First-principles data

1. YCo4Sn (Cmmm): r2SCAN+rVV10 volume 15.6 Å³ per atom
2. Ga2Te2BrI (Cm): HSE06+D3 volume 35.8 Å³ per atom